[HSE06 ΔSCF on r²SCAN+rVV10 geometries] HfO2(001) (monoclinic, hydroxylated, bridging OH at 7.6 nm⁻²), surface Hf atom (bonded to 6 O, and to O of the adsorbate; 1.1 Å below the adsorbate-free surface's top heavy atom) beside intact adsorbed EtOH, 0.95 nm⁻² coverage (remark: its lab check passed, but had no case like this; its calibration, in a metal, may not carry over; less sure for a transition metal in a compound): core-level Hf 4f7/2 binding energy (from the vacuum level of the adsorbate-free surface, calibrated to one measured line) = 21.45 eV